DFT results

formula; system; functional; remark; aluminum 2p3/2 ionisation energy referred to the adsorbate-free surface's vacuum level after calibration against a single measured line [eV]
bare, unpassivated (0001) surface of the α polymorph of Al2O3; "surface Al atom (bonded to 5 O; 1.6 Å below the adsorbate-free surface's top heavy atom) beside reacted NbCl5 (split into Cl4Nb (on Al and O) and Cl (on Al)), θ = 0.73 nm⁻²"; PBEsol ΔSCF on r2SCAN+rVV10 geometries; "its lab check passed, but had no case like this; its calibration, in a metal, may not carry over; other products may be lower"; 79.09